tetragonal MgZn₂S₂Se (I4̄m2) by PBEsol => V/N 21.4 Å³/atom
monoclinic Cs₂HfCl₄Br₂ (C2/m) by LDA (remark: doubtful: it includes the strain energy of another functional's geometry) => ΔEf -2.13 eV/atom
MgCN2 (R-3m), -3% uniaxial strain along [11-20], other dimensions held by HSE06+BSE => exciton binding energy (lowest direct state) 1.633 eV, index of refraction at 589 nm (excitons included) 1.929
tetragonal AgAu₂AsS₄ (I4̄2m) by HSE06 => theoretical Eg^dir 0.305 eV